PBEsol run on Sn₂AgLa₈ [C2/m], (100) surface plane, d_slab = 9.4 Å finished: E_vac − EF = 3.1 eV
HSE06 run on SnMnTl₂Cl₆ [R-3], (11-20) surface plane, d_slab = 3.7 Å (remark: not the ground state; doubtful: the result may have an error that comes from the set-up or the analysis) finished: maximum local spin moment = 4.490 μB
PBEsol run on Cu₃Na₃P₂Se₄S₄ [P1] finished: ΔEf = -0.5 eV per atom
HSE06 run on Ga2TeS, Ge substituting for Ga (next to 1 Ga, 1 S and 2 Te) in a sheet, 1 in 16 (remark: doubtful) finished: E_vac − EF = 3.8 eV